DFT results

| crystal | method | q at EF = E_VBM + Eg/2 [e] |
|---|---|---|
| an adatom of F on free-standing monolayer MoS2 (2H) under 2% biaxial tension | r2SCAN+rVV10 | 0.00 |